Simulation summary

At the PBEsol + Boltzmann transport with a constant mean free path level, BiPd2O4 in P-1 (r2SCAN structure, axes a < b < c) (remark: the same calculation in r2SCAN missed its lab check; it has a gap, or nearly one, in some functional, so may be no metal; so anisotropic that a polycrystal's value can lie far from the mean) shows an apparent carrier density from the size of the mean Hall coefficient at 295 K of 0.327 ×10²² cm⁻³ and a Hall mobility at 295 K per nm of mean free path of 3.98 cm²/(V s).
According to r2SCAN + spin-orbit coupling + Boltzmann transport with a constant mean free path, SrPtSi in P213, #198 (r2SCAN structure) (remark: the same calculation in r2SCAN missed its lab check) has an apparent carrier density from the size of the mean Hall coefficient at 295 K of 0.571 ×10²² cm⁻³ and a Hall mobility at 295 K per nm of mean free path of 2.57 cm²/(V s).
According to LAK + Boltzmann transport with a constant mean free path, LaIrAs in I41md, #109 (r2SCAN structure) (remark: the same calculation in r2SCAN missed its lab check) has an apparent carrier density from the size of the mean Hall coefficient at 295 K of 2.42 ×10²² cm⁻³ and a Hall mobility at 295 K per nm of mean free path of 1.18 cm²/(V s).
According to LAK + Boltzmann transport with a constant mean free path, LuAu3Al7 in R-3c (r2SCAN structure) (remark: the same calculation in r2SCAN missed its lab check; so anisotropic that a polycrystal's value can lie far from the mean) has an apparent carrier density from the size of the mean Hall coefficient at 295 K of 0.695 ×10²² cm⁻³ and a Hall mobility at 295 K per nm of mean free path of 3.28 cm²/(V s).
According to HSE06 + Boltzmann transport with a constant mean free path, ZrGa in I41/amd (r2SCAN structure) (remark: the same calculation in r2SCAN missed its lab check; the mean Hall coefficient's sign depends on the scattering that is assumed; so anisotropic that a polycrystal's value can lie far from the mean) has an apparent carrier density from the size of the mean Hall coefficient at 295 K of 58.1 ×10²² cm⁻³ and a Hall mobility at 295 K per nm of mean free path of 0.0538 cm²/(V s).
According to r2SCAN + spin-orbit coupling + Boltzmann transport with a constant mean free path, Hg in P6/mmm, #191 (r2SCAN structure) (remark: the same calculation in r2SCAN missed its lab check; the lattice has imaginary phonons at 295 K in one or more functionals) has an apparent carrier density from the size of the mean Hall coefficient at 295 K of 0.550 ×10²² cm⁻³ and a Hall mobility at 295 K per nm of mean free path of 3.85 cm²/(V s).
At the r2SCAN + Boltzmann transport with a constant mean free path level, I in Immm (r2SCAN structure, axes a < b < c) (remark: this method missed its lab check; without dispersion, so weakly bound layers or chains may lie too far apart; the lattice has imaginary phonons at 295 K in one or more functionals; so anisotropic that a polycrystal's value can lie far from the mean; numerically unsure, as it hardly conducts in one direction) shows an apparent carrier density from the size of the mean Hall coefficient at 295 K of 1.23 ×10²² cm⁻³.
According to r2SCAN + Boltzmann transport with a constant mean free path, ZrNi2Al5 in I4/mmm, #139 (r2SCAN structure) (remark: this method missed its lab check; so anisotropic that a polycrystal's value can lie far from the mean) has an apparent carrier density from the size of the mean Hall coefficient at 295 K of 2.41 ×10²² cm⁻³ and a Hall mobility at 295 K per nm of mean free path of 1.55 cm²/(V s).
At the r2SCAN + spin-orbit coupling + Boltzmann transport with a constant mean free path level, Y2Ni2In in P4/mbm (r2SCAN structure) (remark: the same calculation in r2SCAN missed its lab check) shows an apparent carrier density from the size of the mean Hall coefficient at 295 K of 13.7 ×10²² cm⁻³ and a Hall mobility at 295 K per nm of mean free path of 0.289 cm²/(V s).
According to PBEsol + Boltzmann transport with a constant mean free path, K4P3 in Cmcm, #63 (r2SCAN structure, axes a < b < c) (remark: the same calculation in r2SCAN missed its lab check; without dispersion, so weakly bound layers or chains may lie too far apart; so anisotropic that a polycrystal's value can lie far from the mean; numerically unsure, as it hardly conducts in one direction) has an apparent carrier density from the size of the mean Hall coefficient at 295 K of 0.170 ×10²² cm⁻³.
According to HSE06 + Boltzmann transport with a constant mean free path, Heusler YPd2Sn (r2SCAN structure) (remark: the same calculation in r2SCAN missed its lab check; the lattice has imaginary phonons at 295 K in one or more functionals) has an apparent carrier density from the size of the mean Hall coefficient at 295 K of 1.75 ×10²² cm⁻³ and a Hall mobility at 295 K per nm of mean free path of 2.52 cm²/(V s).
At the LAK + Boltzmann transport with a constant mean free path level, Ca5Pb3 in P63/mcm, #193 (r2SCAN structure) (remark: the same calculation in r2SCAN missed its lab check; so anisotropic that a polycrystal's value can lie far from the mean) shows an apparent carrier density from the size of the mean Hall coefficient at 295 K of 0.556 ×10²² cm⁻³ and a Hall mobility at 295 K per nm of mean free path of 3.29 cm²/(V s).
At the r2SCAN + Boltzmann transport with a constant mean free path level, SrCo2Al9 in P6/mmm, #191 (r2SCAN structure) (remark: this method missed its lab check) shows an apparent carrier density from the size of the mean Hall coefficient at 295 K of 0.581 ×10²² cm⁻³ and a Hall mobility at 295 K per nm of mean free path of 3.19 cm²/(V s).
According to LAK + Boltzmann transport with a constant mean free path, Pd5HgAs in P4/mmm (r2SCAN structure) (remark: the same calculation in r2SCAN missed its lab check) has an apparent carrier density from the size of the mean Hall coefficient at 295 K of 2.99 ×10²² cm⁻³ and a Hall mobility at 295 K per nm of mean free path of 1.50 cm²/(V s).
At the LAK + Boltzmann transport with a constant mean free path level, CaCu2Ge2 in I4/mmm (r2SCAN structure) (remark: the same calculation in r2SCAN missed its lab check) shows an apparent carrier density from the size of the mean Hall coefficient at 295 K of 5.95 ×10²² cm⁻³ and a Hall mobility at 295 K per nm of mean free path of 0.834 cm²/(V s).
At the r2SCAN + Boltzmann transport with a constant mean free path level, Cr3Si-type V3As (r2SCAN structure) (remark: this method missed its lab check) shows an apparent carrier density from the size of the mean Hall coefficient at 295 K of 0.857 ×10²² cm⁻³ and a Hall mobility at 295 K per nm of mean free path of 3.02 cm²/(V s).
According to PBEsol + Boltzmann transport with a constant mean free path, niccolite (NiAs) (r2SCAN structure) (remark: the same calculation in r2SCAN missed its lab check; the lattice has imaginary phonons at 295 K in one or more functionals; the mean Hall coefficient's sign depends on the scattering that is assumed) has an apparent carrier density from the size of the mean Hall coefficient at 295 K of 13.6 ×10²² cm⁻³ and a Hall mobility at 295 K per nm of mean free path of 0.567 cm²/(V s).
According to r2SCAN + spin-orbit coupling + Boltzmann transport with a constant mean free path, Sc4Rh7Ge6 in Im-3m, #229 (r2SCAN structure) (remark: the same calculation in r2SCAN missed its lab check) has an apparent carrier density from the size of the mean Hall coefficient at 295 K of 1.53 ×10²² cm⁻³ and a Hall mobility at 295 K per nm of mean free path of 1.90 cm²/(V s).
According to r2SCAN + spin-orbit coupling + Boltzmann transport with a constant mean free path, YRhGe in Pnma, #62 (r2SCAN structure, axes b < a < c) (remark: the same calculation in r2SCAN missed its lab check) has an apparent carrier density from the size of the mean Hall coefficient at 295 K of 14.3 ×10²² cm⁻³ and a Hall mobility at 295 K per nm of mean free path of 0.189 cm²/(V s).
At the r2SCAN + spin-orbit coupling + Boltzmann transport with a constant mean free path level, KAu4In6 in P-6m2, #187 (r2SCAN structure) (remark: the same calculation in r2SCAN missed its lab check) shows an apparent carrier density from the size of the mean Hall coefficient at 295 K of 1.73 ×10²² cm⁻³ and a Hall mobility at 295 K per nm of mean free path of 1.89 cm²/(V s).
At the LAK + Boltzmann transport with a constant mean free path level, L12 TaIr3 in Pm-3m, #221 (r2SCAN structure) (remark: the same calculation in r2SCAN missed its lab check) shows an apparent carrier density from the size of the mean Hall coefficient at 295 K of 18.5 ×10²² cm⁻³ and a Hall mobility at 295 K per nm of mean free path of 0.231 cm²/(V s).
According to r2SCAN + spin-orbit coupling + Boltzmann transport with a constant mean free path, ZrCuSiP in P4/nmm, #129 (r2SCAN structure) (remark: the same calculation in r2SCAN missed its lab check; so anisotropic that a polycrystal's value can lie far from the mean) has an apparent carrier density from the size of the mean Hall coefficient at 295 K of 0.745 ×10²² cm⁻³ and a Hall mobility at 295 K per nm of mean free path of 2.62 cm²/(V s).
At the HSE06 + Boltzmann transport with a constant mean free path level, rock-salt YSe (r2SCAN structure) (remark: the same calculation in r2SCAN missed its lab check; the lattice has imaginary phonons at 295 K in one or more functionals) shows an apparent carrier density from the size of the mean Hall coefficient at 295 K of 2.69 ×10²² cm⁻³ and a Hall mobility at 295 K per nm of mean free path of 2.14 cm²/(V s).
At the r2SCAN + spin-orbit coupling + Boltzmann transport with a constant mean free path level, LaMg3 in Fm-3m, #225 (r2SCAN structure) (remark: the same calculation in r2SCAN missed its lab check) shows an apparent carrier density from the size of the mean Hall coefficient at 295 K of 3.10 ×10²² cm⁻³ and a Hall mobility at 295 K per nm of mean free path of 1.16 cm²/(V s).